Calculated properties

r2SCAN+D3(BJ) gives CsI2 (space group C2/m, monoclinic) a calculated bandgap energy of 1.86 eV.
DFT-PBEsol gives Sn3Bi2Sb6 (space group R3m, rhombohedral) a K0 of 46 GPa.
DFT-PBEsol predicts that kesterite ZnCu2GeSe4 has a K0 of 70 GPa.
MACE-MPA-0 (machine-learned potential) gives ScHfIr2 (space group Cmmm) (remark: doubtful: it relaxed to a cell whose proportions differ from the given one's by over 8%) a shear modulus (VRH average) of 32.14 GPa, an isotropic Young's modulus in the Voigt–Reuss–Hill (VRH) scheme of 90.77 GPa, a Hill-averaged Poisson ratio of 0.412, a polycrystalline P-wave velocity of 3.832 km/s, a transverse elastic wave velocity in the polycrystal of 1.483 km/s and a Debye temperature from elastic constants of 193.7 K.
PET-OMAD-S (machine-learned potential) predicts that GaIrHfMg (space group F-43m, cubic) has a lowest Γ-point phonon frequency excluding acoustic modes (imaginary reported as negative) of 124.9 cm^-1.
DFT-PBEsol gives Hf2SrBa3Se8 (space group C2, monoclinic) an average ε∞ of 5.642 and a directionally averaged long-wavelength refractive index of 2.375.
PBEsol+SOC gives Mo3HfN4 (space group Pm-3m, cubic) a DOS within ~0.2 eV of EF of 0.754 states/eV per atom.
r2SCAN+rVV10 predicts that Hf3Se2S3Te (space group P1, triclinic) (remark: doubtful: it includes the strain energy of another functional's geometry) has a Hf3Se5Te–Hf3S5Te mixing energy (R3 endmembers as reference) of 0.141 meV atom⁻¹.